Mg3RuIr6ZnP6 in R-3m / DFT (PBEsol) / formation energy -0.6 eV/atom